Sn3TiO8 (Cmmm), neutral tin monovacancy (site 1 of 2), 24-atom cell, from the pure elements; PBEsol; defect formation enthalpy ΔH_f: 11.6 eV
LiMg2Pt (R-3m), neutral Mg-on-Pt antisite, under +2% of biaxial strain in the (111) plane, 32-atom cell, from the pure elements; PBE; defect formation enthalpy ΔH_f: 2.7 eV
SiGe (Cm), neutral silicon on the germanium site (site 3 of 5), 30-atom cell, Ge-rich; r2SCAN (remark: doubtful: it includes the strain energy of another functional's geometry); defect formation enthalpy ΔH_f: 0.0 eV
GeTi3O8 (C2/m), neutral germanium monovacancy, 48-atom cell, from the pure elements; r2SCAN+D3(BJ); defect formation enthalpy ΔH_f: 11.7 eV